Calculated properties

Q: What does r2SCAN give for the Tl₂HgSiTe₄(100) surface (I4̄2m, no. 121)?
A: The surface energy γ is 0.17 J/m^2.

Q: What does r2SCAN give for the Ga₁₆RhSn₇O₃₂(001) surface (Cm, no. 8) (remark: may be polar)?
A: The surface energy γ is 0.79 J/m^2.